Computed values

- TiHfN2 in P4/mmm, #123, neutral Ti monovacancy, biaxially strained by +2% in the (001) plane, cell of 32 atoms: DFT (PBEsol) mean outward relaxation of the nearest neighbours around the defect 0.117 Å, largest displacement of a host atom 0.144 Å
- Ru2GeSi in P4/mmm, #123, (110) face, slab thickness = 6.3 Å: DFT (PBEsol) avg. NN distance r_NN 2.490 Å, distance between the top and bottom atomic planes of the slab 4.616 Å, minimum interatomic distance 2.456 Å
- TiGeSi in C2/c, #15, (001) face, slab thickness = 4.4 Å: DFT (PBE) avg. NN distance r_NN 2.528 Å, distance between the top and bottom atomic planes of the slab 2.451 Å, minimum interatomic distance 2.412 Å
- PtNi3FeY in P-6m2, #187: DFT (PBEsol) (remark: doubtful: the cell and its end members may not have kept one structure) energy of mixing ΔE_mix (reference states: YFeNi4 and YFePt4, both in space group P-6m2) -24.45 meV per atom
- ZrAs2 in Pnma, #62, (001) face, slab thickness = 4.5 Å: DFT (PBE) work function Φ 4.74 eV
- FeB-type TiSi, (001) face, slab thickness = 5.0 Å: WC work function Φ 4.11 eV
- Ga-jadeite (GaNaSi2O6), Ga-site Zn, sublattice concentration 1/4: DFT (PBEsol) unit cell dimension a 9.653 Å, b 8.750 Å, c 5.297 Å, average nearest-neighbor distance at the 6-coordinate dopant site 2.065 Å, ΔV/V (per-atom volumes) 0.950 %
- AlInO3 in R32, #155: DFT (PBE) ΔH_f -2.16 eV atom⁻¹